Simulation summary

Q: What does detailed balance with unit sticking on optB88-vdW//rev-vdW-DF2 give for Si3H8 adsorbed on Si/Ti-terminated C54-TiSi2(131) (axes a < b < c) (remark: the same calculation in rev-vdW-DF2 missed its lab check on binding energies)?
A: The base-10 logarithm of the desorption rate constant in s⁻¹ at 200 °C is -0.5, the base-10 logarithm of the desorption rate constant in s⁻¹ at 300 °C is 3.1 and the base-10 logarithm of the desorption rate constant in s⁻¹ at 400 °C is 5.5.